Simulation summary

Compound  Space group  observed  Theory  Result
HfPd2P2  P-3m1  -  r2SCAN  lattice parameter a 3.900 Å; c lattice constant 6.200 Å; mass density 9.219 g/cc; average nearest-neighbor distance ⟨dNN⟩ 2.434 Å; shortest interatomic contact 2.370 Å
TiNi2  P6_3/mmc  -  r2SCAN  lattice parameter a 4.701 Å; c lattice constant 7.667 Å; mass density 7.482 g/cc; average nearest-neighbor distance ⟨dNN⟩ 2.471 Å; shortest interatomic contact 2.331 Å
tetragonal tungstia  P4/nmm  a = 5.25, c = 3.915 Å (α (tetragonal), phase stable 720 to 900 C)  r2SCAN  lattice parameter a 5.327 Å; c lattice constant 3.949 Å
YScIn2N4  P2_1/m  -  r2SCAN  lattice parameter a 5.695 Å; lattice parameter b 3.323 Å; c lattice constant 10.98 Å